Calculated properties

According to PBE+D3, ordered Sn0.25Si0.75O2 (space group C2) (remark: doubtful) has a directionally averaged hole effective mass (harmonic mean) of 4.229 mₑ.
According to PBEsol, ordered Cd0.25Mg0.75S (space group P3m1) has a directionally averaged hole effective mass (harmonic mean) of 0.595 mₑ.
At the optB86b-vdW level, Hf3 S4 Se2 (space group P3m1) shows a directionally averaged hole effective mass (harmonic mean) of 0.307 mₑ and a total energy with respect to the P-3m1 configuration with 33% unlike-atom pairs of -0.065 meV per atom.
According to PBE+D3(BJ), Nb2 O5 (space group P2_1/m) (+2.4% [100] uniaxial strain, lateral dimensions fixed) (remark: doubtful) has a directionally averaged hole effective mass (harmonic mean) of 2.339 mₑ.
According to LDA, Zn3Ga2O6 (space group R3m) has a directionally averaged hole effective mass (harmonic mean) of 0.844 mₑ.
At the LAK level, ordered ZnS0.8Te0.2 (space group I-4m2) (+1.5% (001) biaxial strain) shows a directionally averaged hole effective mass (harmonic mean) of 0.502 mₑ.
According to TPSS, ordered Ge0.25Si0.75O2 (space group Cmmm) (+1.6% (001) biaxial strain) has a directionally averaged hole effective mass (harmonic mean) of 1.318 mₑ, an E_strain of 5.760 meV per atom and a mean in-plane normal stress in the tension-positive convention of 6.953 GPa.
According to LDA, O1 Zn1 (-2% [1-100] uniaxial strain) has a directionally averaged hole effective mass (harmonic mean) of 0.453 mₑ, an E_strain of 1.673 meV per atom and a uniaxial tensile stress (negative in compression) of -2.346 GPa. When unstrained O1 Zn1 (wurtzite, P63mc) is measured, the hole mass is 0.59 m_e.
At the PBEsol level, Ga1 N6 Sc2 Y3 (space group Cm) shows a directionally averaged hole effective mass (harmonic mean) of 0.406 mₑ.
According to LDA, Li2 O3 S1 (space group Cc) (remark: doubtful) has a directionally averaged hole effective mass (harmonic mean) of 2.024 mₑ.
At the optB88-vdW level, Al5P4As (space group Imm2) shows a directionally averaged hole effective mass (harmonic mean) of 0.460 mₑ.
According to PBEsol, α-cristobalite SiO2 has a directionally averaged hole effective mass (harmonic mean) of 1.787 mₑ.
At the LDA level, LiPSe2 (space group Cc) shows a directionally averaged hole effective mass (harmonic mean) of 0.582 mₑ.
According to PBEsol, ordered Zr0.25Ti0.75O2 (space group C222) (ε_biax = +2.4% in the (100) plane, all other strains zero) (remark: doubtful) has a directionally averaged hole effective mass (harmonic mean) of 2.898 mₑ.
At the PBEsol level, Ge2 O8 Si1 Sn1 (space group Immm) shows a directionally averaged hole effective mass (harmonic mean) of 1.330 mₑ.
At the GLLB-SC level, a 2D form of Bi1 Sb1 Sn1 Te4 (ε_biax = +1.5% in plane) shows a directionally averaged hole effective mass (harmonic mean) of 0.764 mₑ.
At the PBEsol level, H1 Na1 O4 Si1 Zn1 (space group P2_12_12_1) (ε_biax = +2.25% in the (100) plane, all other strains zero) (remark: doubtful) shows a directionally averaged hole effective mass (harmonic mean) of 3.156 mₑ.
At the PBE level, O3 Sc2 (space group Pbcn) (using the Y2O3 cell parameters) shows a directionally averaged hole effective mass (harmonic mean) of 1.531 mₑ.
According to PBEsol, Li2TaNbO6 (space group R-3) has a directionally averaged hole effective mass (harmonic mean) of 1.838 mₑ.
According to r2SCAN, ordered Sn0.75Ge0.25O2 (space group C2/m) (+3% (001) biaxial strain) has a directionally averaged hole effective mass (harmonic mean) of 1.737 mₑ.
At the LDA level, B5 Ga1 N3 P3 (space group P-6m2) (at 2 GPa) shows a directionally averaged hole effective mass (harmonic mean) of 0.186 mₑ.
According to WC, YInAl2N4 (space group Cm) (remark: doubtful) has a directionally averaged hole effective mass (harmonic mean) of 0.673 mₑ.
At the PBE level, In2 N5 Sc2 Y1 (space group Amm2) (remark: doubtful) shows a directionally averaged hole effective mass (harmonic mean) of 0.330 mₑ.
According to LDA+U, a 2D form of Br6 Mg1 Sn1 has a directionally averaged hole effective mass (harmonic mean) of 0.939 mₑ.